{"compound": "antipolar orthorhombic (Pbca) HfO2 with Ca on 6.25% of the cation sites and compensating vacancies on 3.12% of the O sites", "system": "clamped to the polar phase's (111) plane at 0% biaxial strain, in its own lowest orientation, one quasi-random Hf30Ca2O62 cell", "method": "r²SCAN+rVV10", "average Bader charge per Ca atom [e]": 1.59, "average Bader charge per Hf atom [e]": 2.72, "average Bader charge per O atom [e]": -1.37}